DFT results

PdSn2 (Cmce), (110) face by r2SCAN meta-GGA => surface energy 0.61 J/m^2
Ta6PdSb (Cmcm) by GGA-PBEsol => bulk modulus K 161 GPa
CaYO2 (R-3m), (0001) surface by r2SCAN meta-GGA (remark: on (0001), next to Ca) => r2SCAN energy of H2 fragments coadsorbed on neighboring sites -1.90 eV
GaAlSe3 (Cmc21) by QSGW => calculated VBM–CBM gap 3.46 eV
CuZn2GaTe4 (I-42m), interstitial H by the study of a defect (r2SCAN, against HSE06's band edges) => defect formation energy at mid-gap under the most favorable growth conditions 2.00 eV
ilmenite-type ZnGeO3 by r2SCAN+rVV10, averaged at 300 K => average hole effective mass 2.97 m_0
GaAlSb2 (I-42d) by r2SCAN meta-GGA => r2SCAN high-frequency relative permittivity 12.18
LiAgSiS3 (C2221), S-site P (P_{S}) by r2SCAN, against HSE06's band edges => defect acceptor level above the valence band edge 1.39 eV, depth of the deepest CTL from the closest band edge 1.39 eV